CH₃NCNCH₃ on Si-terminated CoSi₂(111)
functional: detailed balance with unit sticking on r2SCAN+rVV10//rev-vdW-DF2
remark: the same calculation in rev-vdW-DF2 missed its lab check on binding energies
log10 k_des(200 °C) in s⁻¹: -10.4
log10 k_des(300 °C) in s⁻¹: -5.4
log10 k_des(400 °C) in s⁻¹: -1.8

CH₃Cl adsorbed on the W(110) surface
functional: detailed balance with unit sticking on r2SCAN+rVV10//rev-vdW-DF2
remark: the same calculation in rev-vdW-DF2 missed its lab check on binding energies
log10 k_des(200 °C) in s⁻¹: 7.5
log10 k_des(300 °C) in s⁻¹: 8.7
log10 k_des(400 °C) in s⁻¹: 9.6

H2 adsorbed on N/Ti-terminated TiN(100)
functional: detailed balance with unit sticking on optB88-vdW//rev-vdW-DF2
remark: the same calculation in rev-vdW-DF2 missed its lab check on binding energies
log10 k_des(200 °C) in s⁻¹: 13.0
log10 k_des(300 °C) in s⁻¹: 13.1
log10 k_des(400 °C) in s⁻¹: 13.1

adsorbed cyclo[CH₂CH₂CH₂CHCH] on the Al-terminated RuAl(100) surface
functional: detailed balance with unit sticking on r2SCAN+rVV10//rev-vdW-DF2
remark: the same calculation in rev-vdW-DF2 missed its lab check on binding energies
log10 k_des(200 °C) in s⁻¹: 8.5
log10 k_des(300 °C) in s⁻¹: 10.2
log10 k_des(400 °C) in s⁻¹: 11.3

MoF₃ adsorbed on the Mo(321) surface
functional: detailed balance with unit sticking on optB88-vdW//rev-vdW-DF2
remark: the same calculation in rev-vdW-DF2 missed its lab check on binding energies; some starts fell apart, so it may be short-lived
log10 k_des(200 °C) in s⁻¹: -35.6
log10 k_des(300 °C) in s⁻¹: -26.3
log10 k_des(400 °C) in s⁻¹: -19.8

c-CH₂CH₂CH₂CHCH on NiAl(110) with mixed Al/Ni termination
functional: detailed balance with unit sticking on r2SCAN+rVV10//rev-vdW-DF2
remark: the same calculation in rev-vdW-DF2 missed its lab check on binding energies
log10 k_des(200 °C) in s⁻¹: 10.5
log10 k_des(300 °C) in s⁻¹: 11.4
log10 k_des(400 °C) in s⁻¹: 12.0

CH₃I adsorbed on the Ir(111) surface
functional: detailed balance with unit sticking on rev-vdW-DF2
remark: this method missed its lab check on binding energies
log10 k_des(200 °C) in s⁻¹: 4.8
log10 k_des(300 °C) in s⁻¹: 6.5
log10 k_des(400 °C) in s⁻¹: 7.8

Al(N(CH3)2)2Cl on Al-terminated γ-TiAl(110)
functional: detailed balance with unit sticking on rev-vdW-DF2
remark: this method missed its lab check on binding energies
log10 k_des(200 °C) in s⁻¹: -9.5
log10 k_des(300 °C) in s⁻¹: -4.4
log10 k_des(400 °C) in s⁻¹: -0.9

Al(CH₃)₂F adsorbed on the Rh(211) surface
functional: detailed balance with unit sticking on optB88-vdW//rev-vdW-DF2
remark: the same calculation in rev-vdW-DF2 missed its lab check on binding energies; some starts fell apart, so it may be short-lived
log10 k_des(200 °C) in s⁻¹: -6.3
log10 k_des(300 °C) in s⁻¹: -2.2
log10 k_des(400 °C) in s⁻¹: 0.6

CH₃C(O)NCH₂ adsorbed on the Ru(10-15) surface
functional: detailed balance with unit sticking on r2SCAN+rVV10//rev-vdW-DF2
remark: the same calculation in rev-vdW-DF2 missed its lab check on binding energies
log10 k_des(200 °C) in s⁻¹: -19.2
log10 k_des(300 °C) in s⁻¹: -12.6
log10 k_des(400 °C) in s⁻¹: -8.1

Si-terminated TiSi(210) slab with SiH₄ adsorbed (bulk axes b < c < a)
functional: detailed balance with unit sticking on RPBE//rev-vdW-DF2
remark: the same calculation in rev-vdW-DF2 missed its lab check on binding energies
log10 k_des(200 °C) in s⁻¹: 11.7
log10 k_des(300 °C) in s⁻¹: 12.5
log10 k_des(400 °C) in s⁻¹: 13.0

SiH₃CH₃ adspecies on the Si-terminated (011) surface of IrSi (cell axes b < a < c)
functional: detailed balance with unit sticking on optB88-vdW//rev-vdW-DF2
remark: the same calculation in rev-vdW-DF2 missed its lab check on binding energies
log10 k_des(200 °C) in s⁻¹: 11.3
log10 k_des(300 °C) in s⁻¹: 11.9
log10 k_des(400 °C) in s⁻¹: 12.3